crystal	symmetry	functional	incompressibility [GPa]
LaY3Mg2	P4/mmm	r2SCAN meta-GGA	37
B2 NiGa	Pm-3m	r2SCAN meta-GGA	178
Zr₃Ir₂PtAl₃	P-62m	r2SCAN meta-GGA	174
Zr2V2C3	C2/m	r2SCAN meta-GGA	209